Calculated properties

Calculations on a Ni interstitial defect (Niᵢ) in 4H-SiC (4H polytype, charge +1, 1 unpaired electron(s)) with r2SCAN + T-matrix (remark: not checked against measurements; the defect's scattering is probably a little low; a charged defect's resonance can depend on the cell's size; leaves out scattering by the defect's spin or reorientation; rough, as its electronic state depends on the k-points) yield a lowest resonant phonon-scattering frequency, sharp or broad, from the scattering phase shifts of 2.8 THz.

Calculations on a Cr atom occupying an Al lattice site (CrAl) in wurtzite AlN (+1 charge state with 2 unpaired e⁻) with r2SCAN + T-matrix (remark: not checked against measurements; the defect's scattering is probably a little low; a charged defect's resonance can depend on the cell's size; leaves out scattering by the defect's spin or reorientation) yield a lowest resonant phonon-scattering frequency, sharp or broad, from the scattering phase shifts of 6.1 THz.

Calculations on a Cr atom occupying an Al lattice site (CrAl) in alpha-Al₂O₃ (-1 charge state with 4 unpaired e⁻) with r2SCAN + T-matrix (remark: not checked against measurements; the defect's scattering is probably a little low; a charged defect's resonance can depend on the cell's size; leaves out scattering by the defect's spin or reorientation) yield a lowest resonant phonon-scattering frequency, sharp or broad, from the scattering phase shifts of 4.2 THz.

Calculations on a vanadium atom occupying an In lattice site in rhombohedral ZnInGaO₄ (zinc indium gallium oxide) [R3m, No. 160] (ordered model, q = +1, S = 1/2) with r2SCAN + T-matrix (remark: not checked against measurements; the defect's scattering is probably a little low; a charged defect's resonance can depend on the cell's size; leaves out scattering by the defect's spin or reorientation; the change in the bonds probably reaches beyond the atoms calculated; the real, disordered material conducts heat much less well) yield a lowest resonant phonon-scattering frequency, sharp or broad, from the scattering phase shifts of 2.4 THz.